With DFT-r2SCAN, we obtain for double perovskite Ca2InTaO6 an electron effective mass of 0.84 m_e. Calculations on TlAuI2Cl2 (C2/c) with r²SCAN+rVV10 yield a Vzz at the Cl nucleus of 26.3 ×10²¹ V/m², a ηQ(Cl) of 0.16, an absolute value of eQV_zz/h at the chlorine nucleus of 52.0 MHz and a position of the highest-frequency peak in the chlorine NQR spectrum of 26.1 MHz. Calculations on CuIn4 (P4/mmm, No. 123) with DFT-r2SCAN yield a reflectance at a wavelength of 450 nm of 85 %, a reflectance at a wavelength of 550 nm of 84 %, a reflectance at a wavelength of 633 nm of 83 % and a reflectance at a wavelength of 650 nm of 82 %. Calculations on YNiCuSn2 (I-4m2, No. 119) with DFT-r2SCAN yield a 4d-projected electron count per Y site in the occupied bands of 2.1, a barycentre of the filled part of the Y 4d band referenced to the Fermi energy of -2.21 eV, a 3d-projected electron count per Ni site in the occupied bands of 9.0, a barycentre of the filled part of the Ni 3d band referenced to the Fermi energy of -1.64 eV, a 3d-projected electron count per Cu site in the occupied bands of 9.7 and a barycentre of the filled part of the Cu 3d band referenced to the Fermi energy of -3.50 eV.